Task: estimate the PBEsol result for Sn substituting for Al in Cu2TlAlSe4 (space group I-4) (1 in 4).
Answer: substitution energy 1.56 eV